formula & symmetry & case & method & result & measured \\
\hline
alpha-ThSi2-type calcium disilicide & - & - & PBE & density ρ 2.57 g/cm^3; cohesion energy 4.04 eV atom⁻¹; density of states at the Fermi energy 0.28 per eV per atom & density 2.58 g/cm³ (α-ThSi2 type, high-pressure high-temperature synthesised form, X-ray diffraction) \\
hexagonal CsTaS3 & P6_3mc, No. 186 & - & r2SCAN & density ρ 4.74 g/cm^3; cohesion energy 4.86 eV atom⁻¹ & - \\
hexagonal boron nitride (BN) & P6_3mc, No. 186 & - & r2SCAN & density ρ 1.83 g/cm^3; cohesion energy 6.64 eV atom⁻¹ & BN (hexagonal B12): density 2.25 g/cm³ (X-ray density); BN (phase not stated): cohesive energy 6.68 eV per atom (bulk 3D crystal) \\
cubic Mg3Au & Pm-3n, No. 223 & - & r2SCAN & density ρ 5.86 g/cm^3; cohesion energy 2.44 eV atom⁻¹; density of states at the Fermi energy 0.44 per eV per atom & - \\
rhombohedral Ba3Y4O9 & R3, No. 146 & - & PBE & density ρ 5.47 g/cm^3; E_compound − E_competing phases 4 meV atom⁻¹; cohesion energy 6.35 eV atom⁻¹ & - \\
CuTe2Cl & Pcca & - & r2SCAN+rVV10 & density ρ 5.54 g/cm^3; E_compound − E_competing phases -47 meV atom⁻¹; cohesion energy 2.99 eV atom⁻¹ & - \\
trigonal Cs3Fe2Cl9 & P-3m1, No. 164 & - & r2SCAN+U & density ρ 3.43 g/cm^3 & - \\
monoclinic Mg3V2O5 & P2_1/m, No. 11 & - & r2SCAN & density ρ 4.43 g/cm^3; E_compound − E_competing phases 21 meV atom⁻¹; cohesion energy 5.53 eV atom⁻¹ & - \\
orthorhombic CsMg4Bi3 & Cmcm, No. 63 & - & r2SCAN+rVV10 & density ρ 5.44 g/cm^3; E_compound − E_competing phases 21 meV atom⁻¹; cohesion energy 2.43 eV atom⁻¹ & - \\
tetragonal Cs3NiO4 & I-42m, No. 121 & - & r2SCAN & density ρ 4.50 g/cm^3; cohesion energy 3.37 eV atom⁻¹ & - \\
tetragonal K2MgCrF6 & P4_2/mmc, No. 131 & - & r2SCAN+U & density ρ 3.28 g/cm^3; E_compound − E_competing phases 40 meV atom⁻¹ & - \\
orthorhombic BaWO3Br2 & Imm2, No. 44 & - & r2SCAN+rVV10 & density ρ 6.01 g/cm^3; E_compound − E_competing phases 186 meV atom⁻¹; cohesion energy 5.40 eV atom⁻¹ & - \\
tetragonal Cs2CdMn2S4 & P4_2/nnm, No. 134 & - & r2SCAN+rVV10 & density ρ 4.26 g/cm^3; E_compound − E_competing phases 85 meV atom⁻¹; cohesion energy 3.62 eV atom⁻¹ & - \\
NaCrIBr2 & Pnma & - & r2SCAN+rVV10 & density ρ 4.41 g/cm^3; E_compound − E_competing phases 48 meV atom⁻¹; cohesion energy 3.01 eV atom⁻¹ & - \\
rhombohedral Nb2Ru3AlAs & R3m, No. 160 & non-spin-polarized & r2SCAN & density ρ 8.82 g/cm^3; cohesion energy 6.02 eV atom⁻¹ & - \\
tetragonal Ba2AuBi & I4/mmm, No. 139 & - & r2SCAN+rVV10 & density ρ 7.92 g/cm^3; cohesion energy 3.70 eV atom⁻¹ & - \\
tetragonal Y2Au2Sn & P4_2/mnm, No. 136 & - & r2SCAN & density ρ 9.82 g/cm^3; E_compound − E_competing phases 40 meV atom⁻¹; cohesion energy 4.59 eV atom⁻¹; density of states at the Fermi energy 0.33 per eV per atom & - \\
KSO3F·H2O & Cc & - & r2SCAN+rVV10 & density ρ 2.23 g/cm^3; cohesion energy 4.00 eV atom⁻¹ & - \\
tetragonal PtCOCl2 & I-4m2, No. 119 & - & r2SCAN+D4 & density ρ 4.14 g/cm^3 & - \\
Ba4ZrRu3O12 & R-3m & - & r2SCAN & density ρ 6.72 g/cm^3; E_compound − E_competing phases -7 meV atom⁻¹; cohesion energy 5.78 eV atom⁻¹ & - \\
Li8O(BO3)2 & P-1 & - & r2SCAN & density ρ 2.03 g/cm^3; E_compound − E_competing phases 70 meV atom⁻¹; cohesion energy 4.91 eV atom⁻¹ & - \\
tetragonal chromium antimonate (CrSbO4) & I4_1md, No. 109 & - & r2SCAN+rVV10 & density ρ 6.14 g/cm^3; E_compound − E_competing phases -112 meV atom⁻¹; cohesion energy 5.01 eV atom⁻¹ & - \\
tetragonal rubidium tetrafluoroborate (RbBF4) & I4_1/amd, No. 141 & - & r2SCAN & density ρ 3.22 g/cm^3; cohesion energy 4.99 eV atom⁻¹ & - \\
cubic lithium nitridovanadate (Li7VN4) & P-43m, No. 215 & - & r2SCAN & density ρ 2.36 g/cm^3; E_compound − E_competing phases 54 meV atom⁻¹; cohesion energy 3.77 eV atom⁻¹ & Li7VN4 (fluorite superstructure, P-43n): density 2.33 g/cm³ (X-ray diffraction) \\